Ga$_{4}$Al$_{4}$As$_{3}$Sb$_{5}$ in P1, no. 1, neutral gallium vacancy (VGa) (site 2 of 4), vs. pure elements, 32 atoms/cell; PET-MAD-S 1.6 (machine-learned potential); energy of formation 2.69 eV
A15 Nb$_{3}$Rh, neutral antisite rhodium on the niobium sublattice (RhNb), 32-site supercell, μ_Rh at the Rh-rich limit; PET-OMat-S (machine-learned potential); energy of formation -0.43 eV
ScAl$_{3}$O$_{6}$ in Cm, no. 8, neutral aluminum vacancy (VAl) (site 2 of 3), vs. pure elements, 30 atoms/cell; revPBE (remark: doubtful: it includes the strain energy of another functional's geometry); energy of formation 10.60 eV
cesium hexachlororhenate in Fm$\bar{3}$m, no. 225, neutral rhenium vacancy (VRe), vs. pure elements, 36 atoms/cell; DFT (PBE) (remark: doubtful); energy of formation 6.17 eV
HfNbS$_{4}$ in P$\bar{3}$m1, no. 164, neutral lithium interstitial defect ($\mathrm{Li_{i}}$), vs. pure elements, 24 atoms/cell; PBE+D3(BJ); energy of formation -1.99 eV
InVC2 in R3m, neutral In vacancy, 28-atom cell, from the pure elements; DFT (PBEsol); energy of formation 4.69 eV
CuAl$_{3}$ in P4/mmm, no. 123, neutral aluminum vacancy (VAl) (next to 8 Al and 4 Cu), 32-site supercell, μ_Cu at the Cu-rich limit; optB86b-vdW (remark: doubtful: it includes the strain energy of another functional's geometry); energy of formation 0.98 eV
Hf3CN2 in I4/mmm, neutral O interstitial, 30-atom cell, from the pure elements; SevenNet-0 (machine-learned potential); energy of formation -0.46 eV
GaAl$_{7}$N$_{8}$ in Pmm2, no. 25, neutral aluminum vacancy (VAl) (site 4 of 5), vs. pure elements, 32 atoms/cell; DFT (PBEsol); energy of formation 9.43 eV
In$_{3}$NPAs in P3m1, no. 156, neutral arsenic vacancy (VAs), vs. pure elements, 24 atoms/cell; DFT (r2SCAN); energy of formation 1.72 eV
Si$_{2}$SnGe in Pmm2, no. 25, neutral antisite germanium on the tin sublattice (GeSn) (site 2 of 2), vs. pure elements, 24 atoms/cell; LAK (remark: doubtful: it includes the strain energy of another functional's geometry); energy of formation -0.48 eV
NaCl-type rubidium bromide, neutral bromine vacancy (VBr), 32-site supercell, μ_Br at the Br-rich limit; PET-OMat-S (machine-learned potential); energy of formation 3.82 eV
RbAu$_{4}$In$_{2}$ in I4/mcm, no. 140, neutral antisite indium on the gold sublattice (InAu), vs. pure elements, 28 atoms/cell; PBE+D4 (remark: doubtful: it includes the strain energy of another functional's geometry); energy of formation 0.09 eV
Ti$_{3}$HfCN$_{3}$ in P4/mmm, no. 123, neutral carbon vacancy (VC), vs. pure elements, 32 atoms/cell; MACE-MPA-0 (machine-learned potential); energy of formation 1.49 eV
B1 tantalum carbide, neutral hydrogen interstitial defect ($\mathrm{H_{i}}$), 32-site supercell, μ_C at the C-rich limit; MACE-MPA-0 (machine-learned potential); energy of formation 1.65 eV
RuCoNi$_{2}$Si$_{8}$ in P4/mmm, no. 123, neutral nickel vacancy (VNi), vs. pure elements, 24 atoms/cell; DFT (r2SCAN) (remark: doubtful: it includes the strain energy of another functional's geometry); energy of formation 2.47 eV
InAl$_{3}$N$_{3}$P in Cm, no. 8, neutral nitrogen self-interstitial ($\mathrm{N_{i}}$), vs. pure elements, 24 atoms/cell; DFT (PBEsol); energy of formation 0.98 eV
Mo$_{2}$SiGe$_{3}$ in Pmc2$_{1}$, no. 26, neutral germanium self-interstitial ($\mathrm{Ge_{i}}$), vs. pure elements, 24 atoms/cell; vdW-DF (remark: doubtful: it includes the strain energy of another functional's geometry); energy of formation 7.61 eV
InGa$_{2}$AlO$_{6}$ in R3, no. 146, neutral gallium vacancy (VGa) (site 2 of 2), vs. pure elements, 40 atoms/cell; PBE+D3(BJ) (remark: doubtful: it includes the strain energy of another functional's geometry); energy of formation 9.32 eV
WZ aluminum arsenide, neutral hydrogen interstitial defect ($\mathrm{H_{i}}$), 36-site supercell, μ_As at the As-rich limit; PET-OMat-S (machine-learned potential); energy of formation 1.30 eV
majindeite (Mg$_{2}$Mo$_{3}$O$_{8}$), neutral oxygen vacancy (VO) (next to 2 Mg and 2 Mo), vs. pure elements, 26 atoms/cell; WC (remark: doubtful: it includes the strain energy of another functional's geometry); energy of formation 5.56 eV
tungsten sulfoselenide in P$\bar{3}$m1, no. 164, neutral sulfur vacancy (VS) (site 1 of 2), vs. pure elements, 36 atoms/cell; MS2 (remark: doubtful: it includes the strain energy of another functional's geometry); energy of formation 3.45 eV
rutile-type cobalt(II) fluoride, neutral fluorine self-interstitial ($\mathrm{F_{i}}$), 24-site supercell, μ_Co at the Co-rich limit; DFT (PBE) (remark: doubtful: it includes the strain energy of another functional's geometry); energy of formation 1.46 eV
Th2SiGeO8 in I-4m2, neutral Si vacancy, 48-atom cell, from the pure elements; DFT (r2SCAN); energy of formation 16.27 eV
YSc in P$\bar{6}$m2, no. 187, neutral yttrium vacancy (VY), biaxially strained by -2.4% in the (0001) plane, supercell of 36 atoms, yttrium-rich; rVV10 (remark: doubtful: it includes the strain energy of another functional's geometry); energy of formation 1.53 eV
In$_{4}$Al$_{2}$P$_{3}$Sb$_{3}$ in P3m1, no. 156, neutral phosphorus vacancy (VP) (site 2 of 3), vs. pure elements, 36 atoms/cell; SevenNet-0 (machine-learned potential); energy of formation 1.99 eV
ZrMoS$_{4}$ in Pmma, no. 51, neutral antisite sulfur on the molybdenum sublattice (SMo), vs. pure elements, 24 atoms/cell; rSCAN (remark: doubtful: it includes the strain energy of another functional's geometry); energy of formation 4.21 eV
GeSSe, neutral antisite sulfur on the selenium sublattice (SSe) in a sheet, vs. pure elements, 36 atoms/cell; DFT (PBE); energy of formation -0.21 eV
Sn$_{2}$GeSi$_{5}$ in R3m, no. 160, neutral silicon vacancy (VSi) (next to 4 Sn), vs. pure elements, 32 atoms/cell; PET-OMAD-S (machine-learned potential); energy of formation 0.92 eV
WNi in P4/mmm, no. 123, neutral tungsten vacancy (VW), 32-site supercell, μ_W at the W-rich limit; DFT (PBEsol); energy of formation 1.96 eV
Al$_{2}$GaP$_{2}$As in P3m1, no. 156, neutral aluminum vacancy (VAl) (next to 4 P), vs. pure elements, 24 atoms/cell; PBE+D3(BJ) (remark: doubtful: it includes the strain energy of another functional's geometry); energy of formation 4.74 eV
LaPt$_{4}$In in I$\bar{4}$m2, no. 119, neutral indium vacancy (VIn), 24-atom supercell at +1% equibiaxial strain parallel to (001), pure elements as reservoirs; DFT (PBE) (remark: doubtful: it includes the strain energy of another functional's geometry); energy of formation 0.50 eV